Computed values

triclinic CrIn2ZnO6 (P1); r2SCAN+U; bulk modulus: 150 GPa
orthorhombic In5Pd4Ba2 (Fmmm); DFT-r2SCAN; permittivity at 633 nm (ε1): -9.6; permittivity at 633 nm (ε2): 9.4